First-principles data

Task: estimate the r2SCAN meta-GGA result for Mg3Ag7In2 (I4/mmm).
Answer: interband contribution to ε_2 at 3 eV 9.2 and interband contribution to ε_2 at 5 eV 2.2

Task: estimate the r2SCAN+rVV10 result for C18H15NO4 (No. 2).
Answer: conduction-band density-of-states effective mass 2.7 m₀, conduction band effective density of states N_c at 300 K 1.1e+20 cm⁻³, energy separation to the next conduction band 0.09 eV, hole effective mass m_p* 8.5 m₀, hole DOS mass m_dh 6.3 m₀ and 300 K effective density of valence-band states N_V 4e+20 cm⁻³

Task: estimate the r2SCAN meta-GGA result for GaRu4Mn2Ge (No. 166).
Answer: incompressibility 231 GPa

Q: What does r2SCAN meta-GGA give for InPt2Ca5 (No. 140)?
A: The abs. cross section per particle volume (small sphere in water, 400–700 nm) is 31 μm²/μm³ and the abs. cross section per particle volume (small sphere in water, 700–1350 nm) is 5.8 μm²/μm³.